Experimentally, Nb (bcc, Im-3m) at ambient pressure has a bulk modulus of 170.3 GPa.
Task: estimate the PBE result for Nb (Im-3m) (at 2 GPa).
Answer: B_0 181 GPa

Task: estimate the PET-OMat-S (machine-learned potential) result for ordered YSc₂.₅Al₀.₅N₄ (C222) (remark: without LO-TO splitting).
Answer: top zone-centre optical mode 689 cm⁻¹